{"formula": "MoPt", "sg": "P4/nmm", "xc": "MS-PBEl", "volume [Å³ per atom]": 15.2}
{"formula": "GeNb3C3Sn", "sg": "R3m", "xc": "PET-OMAD-S (machine-learned potential)", "energy of formation [eV per atom]": 0.40}
{"formula": "Sc5GaN6", "sg": "Pmmm", "xc": "r2SCAN", "lowest optical phonon at the zone centre (negative if imaginary) [cm⁻¹]": 42.20}
{"formula": "In5SnSb3Te", "sg": "P1", "case": "-2.4% uniaxial deformation along [010]", "xc": "r²SCAN+SOC", "calculated band gap [eV]": 0.00}
{"formula": "Mg3ZnO4", "sg": "Pmm2", "case": "at 4 GPa", "xc": "HSE06", "calculated band gap [eV]": 3.67}
{"formula": "ordered Hf0.75Zr0.25C", "sg": "P-6m2", "xc": "r2SCAN", "density of states within about 0.2 eV of the Fermi level [states/eV per atom]": 0.148}
{"formula": "RbK2TaSe4", "sg": "I-42m", "xc": "HSE06", "calculated band gap [eV]": 3.02}
{"formula": "Ti2Co", "sg": "I4/mmm", "xc": "r2SCAN", "lattice constant a [Å]": 3.004, "lattice constant c [Å]": 9.605, "density [g/cm³]": 5.926, "mean distance to the nearest neighbour [Å]": 2.593, "shortest distance from Co to its first shell of neighbours [Å]": 2.593, "longest distance from Co to its first shell of neighbours [Å]": 2.593}